Within r²SCAN+U, with HSE06's ε∞, AlCrV2O8 in C2/m is found to have an ε_s of 9.8.
Within HSE06, YWB4 in Pbam is found to have a calculated VBM–CBM gap of 0.42 eV.
ScSI in Pmmn was studied in r2SCAN, where its ρ equals 3.62 g/cm3, its energy above the lowest-energy combination of other phases equals -18 meV atom⁻¹ and its E_coh per atom equals 4.63 eV/atom.
Within r2SCAN, La3ScAl2O9 in P-3c1 is found to have a net magnetic moment μ of 0.00 μ_B/atom.
Within r2SCAN, raspite-type lead tungstate is found to have a κ_L along a at 300 K (BTE, r2SCAN) of 0.97 W/m-K, a lattice thermal conductivity along the b axis at 300 K (BTE, r2SCAN) of 1.81 W/m-K, a c-axis κ_lat at 300 K from first-principles Boltzmann transport (r²SCAN) of 1.22 W/m-K, a phonon mean free path at 50% cumulative lattice thermal conductivity at 300 K (BTE, r2SCAN) of 8.3 nm, an average LTC at 300 K excluding isotope scattering, from r2SCAN Boltzmann transport calculations of 1.32 W/m-K and a r2SCAN BTE 4ph share of heat-carrying phonon scattering at T = 300 K of 11.5 %.
Within r2SCAN, Ti5In3 in P6_3/mcm is found to have a shear modulus μ of 52 GPa and a Young's modulus of 132 GPa.
Within r²SCAN with the gap of HSE06, with independent particles, ScIrS3 in Pnma is found to have a max. principal RI (λ = 1310 nm) of 3.63.
Cu4SnP10 in R3m (temperature: 600, bands: hse06, carriers: electrons, doping: 19) was studied in strained cells' stresses (r²SCAN), where its longitudinal elastic modulus (AMSET input) equals 145 GPa.
Within r²SCAN0, pyrochlore Sc2Si2O7 in Fd-3m is found to have an ε_s of 20.0.
Within OFR2, Ni3Pt in P6_3/mmc is found to have a net magnetic moment μ of 0.62 μ_B/atom. Experimentally, Ni0.75Pt0.25 (alloy) has a saturation moment per atom of 0.44 μB.
CdZn2Sb3 in P2_1/c (temperature: 600, bands: hse06, carriers: holes, doping: 19) was studied in r²SCAN's bands fitted to HSE06's (with spin-orbit coupling), where its E_CBM − E_VBM of the bands used (HSE06+SOC) equals 0.68 eV.
a trifluorosulfonium tetrafluoroborate(321) slab in I-4 was studied in r²SCAN+rVV10 (remark: perhaps lowered by a distortion), where its surface formation energy equals 0.08 J/m2.